DFT results

Task: estimate the DD-PBE0 on HSE06 geometries result for the (H(i) + O(i)) complex in m-ZrO2 (charge 0, spin 1/2, about C1 symmetry, nucleus: Zr with 8 O at 2.06 to 2.31 Å, 2.2 Å from the atom with the most spin) (remark: this charge is never the stable one; the isotropic part lacks core polarization).
Answer: axial ⁹¹Zr hyperfine coupling b (A∥ = a + 2b) 0.75 MHz